Calculated properties

crystal	space group	system	functional	remark	result
AgCuAl$_2$Se$_4$(100)	I$\bar{4}$2m	14.0 Å film	r2SCAN	-	valence band maximum below the vacuum level 5.69 eV
Ta$_2$MoGa$_2$(100)	P4/mbm	13.4 Å film	PBEsol	-	surface formation energy 2.70 J m-2
LaRh$_3$Ga$_2$	P6/mmm	neutral gallium monovacancy, 36-atom cell	r2SCAN	-	avg. 1NN radial relaxation around the defect (+ outward, − inward) -0.063 Å; maximum change in position of a host atom 0.222 Å
HfTaNb$_6$	Amm2	neutral niobium monovacancy (site 4 of 4), 32-atom cell	r2SCAN	-	avg. 1NN radial relaxation around the defect (+ outward, − inward) -0.031 Å; maximum change in position of a host atom 0.322 Å
Ca$_2$HgSn(110)	Fm$\bar{3}$m	16.0 Å film	r2SCAN	-	surface formation energy 0.66 J m-2
Fe$_3$GaSi$_2$	P6/mmm	substitutional cobalt on the iron site, 11.1% Co	PBEsol	-	DOS within ~0.4 eV of E$_F$ 0.655 states/eV per atom; spin polarization ratio near the Fermi energy -52.29 %; net spin magnetisation per cell 10.81 μB; highest spin magnetic moment among all atomic sites 1.494 μB
Cs$_4$Pd$_2$TeSe$_3$	Pm	-	r2SCAN	-	volume 34.3 A^3/atom
HfTaNbN$_3$	P3m1	neutral hafnium monovacancy (site 2 of 2), 48-atom cell	SOGGA	-	DOS within ~0.4 eV of E$_F$ 0.262 states/eV per atom
La$_3$Ir$_4$P$_4$	Immm	neutral lanthanum monovacancy (14-fold site), 33-atom cell, from the pure elements	MACE-MPA-0 (machine-learned potential)	-	defect formation energy 4.29 eV
NaTaOCl4	C2/m	-	r2SCAN+D3(BJ)	-	calculated smallest direct gap 3.242 eV
AuCu$_5$Ga$_2$	I4/mmm	neutral gold-on-gallium antisite defect, 32-atom cell	r2SCAN	-	avg. 1NN radial relaxation around the defect (+ outward, − inward) 0.047 Å; maximum change in position of a host atom 0.066 Å
K$_2$AgSb	Cmcm	substitutional selenium on the antimony site, 25% Se	LDA	-	calculated widest band gap in the vicinity of the Fermi level 0.823 eV; calculated gap between the highest occupied and lowest unoccupied levels 0.000 eV
Y$_2$CoZn(110)	P4/mmm	4.8 Å film	BLYP	doubtful	DOS within ~0.2 eV of E$_F$ 0.997 states/eV per atom
BPSe$_4$	I$\bar{4}$	-	r2SCAN	-	calculated smallest direct gap 1.925 eV
Pu$_4$O$_4$ICl$_3$	I4mm	-	r2SCAN	-	volume 21.0 A^3/atom
Ba$_2$Pd$_4$InSn$_3$	P$\bar{4}$m2	neutral indium-on-palladium antisite defect (site 3 of 3), 30-atom cell	r2SCAN	-	DOS within ~0.4 eV of E$_F$ 0.525 states/eV per atom
Fr2TaCl6	Fm-3m	(111) surface, 12.0 Å film	r2SCAN	-	calculated band-gap energy 0.00 eV
InGaWO$_6$(100)	P$\bar{4}$2$_1$m	4.7 Å film	HSE06	-	average distance from each atom to its closest neighbor 1.839 Å; film thickness measured between the outermost atomic centers 4.615 Å; minimum atomic pair distance r$_{min}$ 1.747 Å
wolframite-type MgMoO$_4$(010)	-	5.7 Å film	HISS	-	E$_{vac}$ − E$_{CBM}$ 3.38 eV
hexagonal MnCoGe	P6$_3$/mmc	substitutional gallium on the cobalt site, 1 in 12	PBEsol	-	substitutional energy 1.41 eV
YAlO$_3$	Pnma	substitutional germanium on the aluminum site, 1 in 8	r2SCAN	-	calculated widest band gap in the vicinity of the Fermi level 3.987 eV; calculated gap between the highest occupied and lowest unoccupied levels 0.669 eV
TlAlPo2	I4/mcm	-	r2SCAN	-	calculated band-gap energy 0.63 eV
Ga$_4$AsP$_2$Bi	P$\bar{4}$2m	-	PBEsol+D3	-	ΔE$_f$ -0.19 eV atom⁻¹
BaCaSnP$_2$	Cmc2$_1$	-	HSE06	-	volume 28.4 A^3/atom
ordered Cd$_{0.6}$Zn$_{0.4}$Te	Cm	-	WC	-	electron effective mass m* 0.07 mₑ
SrMg$_2$Y	P4/mmm	neutral yttrium-on-strontium antisite defect, 32-atom cell	PBEsol	-	DOS within ~0.4 eV of E$_F$ 0.988 states/eV per atom
Ti$_3$MoIr$_2$(100)	Cmmm	6.5 Å film	r2SCAN	-	E$_{vac}$ − E$_F$ 4.66 eV
LaTeO$_4$F	C2/m	-	PBE0	-	calculated widest band gap in the vicinity of the Fermi level 5.915 eV; calculated gap between the highest occupied and lowest unoccupied levels 5.915 eV
MgFeAlO$_4$	Imma	substitutional nitrogen on the oxygen site (next to 2 Al, 1 Fe and 1 Mg), 1 in 16	PBEsol	-	substitutional energy 4.49 eV
Ba$_2$HgO$_2$Br$_2$	C2/m	substitutional sulfur on the bromine site, 1 in 8	WC	-	net spin magnetisation per cell 1 μB; highest spin magnetic moment among all atomic sites 0.607 μB
Au$_3$AgCu$_2$	P4/mmm	-	PBEsol	-	calculated band-gap energy 0.00 eV
NaLi$_3$H$_4$Se$_4$	P2	-	LDA	-	electron effective mass m* 0.35 mₑ